Simulation summary

1. LiNaSiH₆ (F4̄3m), (110) facet, 10.0 Å film: GGA-PBE surface formation energy 0.3 J m⁻²
2. Al₅ScN₆ (C2/m), (010) facet, 13.2 Å film: SevenNet-0+D3(BJ) (machine-learned potential) surface formation energy 4.0 J m⁻²